## La5InSe4 (space group I4/m)
DFT (r2SCAN) results
volume per atom: 30.0 Å³/atom

## Ti2CrIr2NiGa2 (space group P-4m2)
PET-OMat-S (machine-learned potential) results
remark: without LO-TO splitting
top zone-centre optical mode: 270 cm⁻¹

## Cd6Cu (space group R-3)
r²SCAN+SOC results
near-Fermi-level density of states (DOS, window half-width ≈ 0.2 eV): 0.281 states/eV per atom

## CoAl2 (space group Fm-3m)
DFT (r2SCAN) results
C44: 52.49 GPa
Poisson's ratio (Hill): 0.309
isotropic aggregate VP: 6.878 km s⁻¹
polycrystalline shear wave velocity: 3.617 km s⁻¹
Debye temperature (elastic): 491.7 K

## MgCd2F6 (space group P-31m)
DFT (r2SCAN) results
conduction-band effective mass: 0.50 m_e

## Ba2YNbO6 (space group Fm-3m), +2.4% biaxial strain in the (001) plane, other dimensions held
PET-OMAD-S (machine-learned potential) results
energy relative to the unstrained structure: 17.30 meV per atom
average in-plane stress (tensile positive): 7.288 GPa

## CsRbLa2O4 (space group P-6m2)
DFT (LDA) results
volume per atom: 19.3 Å³/atom

## Cs3H2F (space group P-3m1)
PBEsol+D3 results
conduction-band effective mass: 0.52 m_e

## HfTa2VS8 (space group P2/m)
vdW-DF2 results
net magnetic moment μ: 0.15 μB per atom

## Zn2Si2AsP2Sb (space group P1)
hybrid DFT (HSE06) results
calculated VBM–CBM gap: 1.50 eV

## TiS2O6 (space group P-3m1)
r²SCAN+D3(BJ) results
remark: doubtful: two programs disagree under rev-vdW-DF2
c-axis length: 5.256 Å

## Sr2AsBr (space group R-3m)
BEEF-vdW results
bulk elastic modulus: 27 GPa